Computed values

Within PBEsol at r²SCAN's lattice, a carbon-on-oxygen substitution in periclase (MgO) (charge -2, Oh symmetry, local vibrational mode: the only one, 3-fold degenerate) (remark: its lab check passed, but had no case like this) is found to have a harmonic frequency of 768 cm^-1. A carbon-on-oxygen substitution paired with an interstitial hydrogen atom in ordered Hf0.5Zr0.5O2 in Pc, no. 7 (polar orthorhombic phase, Hf and Zr in alternate (001) planes, charge +3, on the O site with 2 Zr at 2.04 to 2.16 Å and 1 Hf at 2.13 Å, atom: C with 1 H at 1.09 Å, 2 O at 1.45 to 1.46 Å, 1 Hf at 2.22 Å and 2 Zr at 2.54 to 2.65 Å, part of the defect) was studied in PBEsol ΔSCF on r²SCAN geometries (remark: such values missed their lab check), where its C 1s core-level shift with respect to C_O in the -2 charge state equals 6.85 eV.